With r2SCAN+rVV10, we obtain for antiperovskite SnCa3O (NM calculation) a formation enthalpy of -1.85 eV atom⁻¹.

With r2SCAN, we obtain for InPdPr (space group P-62m, No. 189) a formation enthalpy of -0.86 eV atom⁻¹.

With r2SCAN, we obtain for quadruple perovskite Fe4Cu3SrO12 a formation enthalpy of -1.44 eV atom⁻¹.

Calculations on Sn15Cd16VAs24P8 (space group P1, No. 1) with r2SCAN+rVV10 yield a formation enthalpy of -0.17 eV atom⁻¹.